Simulation summary

PET-OMat-S (machine-learned potential) predicts that Ti5Co (space group P4/mmm) has a V/N of 15.8 Å3/atom.

HSE06 predicts that Nb2Pd2GeSi (space group Pmc2_1) has a heat of formation of -0.73 eV atom⁻¹.

PET-OMat-S (machine-learned potential) predicts that GdCoAl5 (space group P4/mmm) has a lowest q = 0 optical phonon frequency ν_opt (minus sign if imaginary) of 145.4 cm^-1.

MACE-MPA-0 (machine-learned potential) predicts that RbMnVF6 (rubidium manganese vanadium fluoride) (space group P312) has a V/N of 18.8 Å3/atom.

PBEsol gives BaCuSeF (space group P4/nmm) a conduction-band effective mass of 0.42 m0.

rev-vdW-DF2 predicts that ReTe2Cl12 (space group P-1) (ε_[001] = -2.4%, uniaxial) has a magnetic moment of 0.20 μB per atom.

Experiment gives ZnGeO3 (R-3) a = 4.957, c = 13.86 Å (ilmenite type, high-pressure phase). HSE06 predicts that ZnGeO3 ilmenite has a unit-cell parameter a of 4.968 Å, a lattice parameter c of 13.92 Å, a density of 6.227 g/cc and a mean nearest-neighbor separation of 1.895 Å.

AM05 predicts that LaIrSi (lanthanum iridium silicide) (space group P2_13) (pressure: 0.5 GPa) has a density of electronic states g(E) within roughly 0.4 eV on either side of the Fermi level of 0.407 states/eV per atom.